r²SCAN run on SrNi5 in Pnma, (001) surface finished: workfunction = 2.69 eV
r²SCAN run on WMn5Al2(111) surface in P4/mmm, no. 123 finished: workfunction = 4.20 eV
r²SCAN run on TiNb4Te8 in P63/mmc, (0001) surface finished: workfunction = 3.73 eV
r²SCAN run on MnGa in Pmma, (011) surface finished: workfunction = 4.46 eV
r²SCAN run on LaCoSi2 in Cmcm, (010) surface finished: workfunction = 4.13 eV
r²SCAN run on Pd2PtCuHg2(110) surface in P4mm, no. 99 finished: workfunction = 4.75 eV
r²SCAN run on LuYCo2C2 in P42/mcm, (111) surface finished: workfunction = 3.07 eV
r²SCAN run on TiMnH(211) surface in Pmma, no. 51 finished: workfunction = 4.09 eV
r²SCAN run on Pd13S2(023) surface in P-1, no. 2 finished: workfunction = 5.17 eV
r²SCAN run on W4Al in I4/m, (100) surface finished: workfunction = 4.20 eV
r²SCAN run on Co3Ni4Pt in Pmmm, (111) surface finished: workfunction = 4.62 eV
r²SCAN run on Co5AlSi2(01-15) surface in R-3m, no. 166 finished: workfunction = 4.42 eV
r²SCAN run on Co3Si in Cmcm, (001) surface finished: workfunction = 4.84 eV
r²SCAN run on ThWN3(100) surface in Pnma, no. 62 finished: workfunction = 3.41 eV
r²SCAN run on A15 triniobium aluminide(111) surface in Pm-3n, no. 223 finished: workfunction = 3.85 eV
r²SCAN run on MnCoAl2 in I4/mmm, (111) surface finished: workfunction = 4.25 eV
r²SCAN run on Zn4Ge4SbAs7(110) surface in F-43m, no. 216 finished: workfunction = 4.91 eV
r²SCAN run on Ti3Cr3Ge2Si(10-10) surface in P-62m, no. 189 finished: workfunction = 4.07 eV
r²SCAN run on LuCo(100) surface in I41/amd, no. 141 finished: workfunction = 3.36 eV
r²SCAN run on Co5Si3 in I4/mcm, (112) surface finished: workfunction = 4.76 eV
r²SCAN run on Ta6IrAu(321) surface in Pm-3, no. 200 finished: workfunction = 4.06 eV
GGA-PBEsol run on L10 NiPd(101) surface finished: workfunction = 5.19 eV
r²SCAN run on Rh2VIn(110) surface in Fm-3m, no. 225 finished: workfunction = 4.36 eV
r²SCAN run on Ti4MnGaAl2(101) surface in Pmmm, no. 47 finished: workfunction = 4.11 eV